Simulation summary

With r2SCAN+rVV10//rev-vdW-DF2, we obtain for the reaction NH2* → NH* + H* on Rh(211) precovered with 9.4 NH per nm² (1.07 nm² cell) (remark: not checked against measurements; the slab's lower magnetic state isn't used) a reaction energy with each species adsorbed separately of 0.86 eV.